## GaAlAsSb (space group P3m1)
DFT (LDA) results
volume: 25.3 Å³ per atom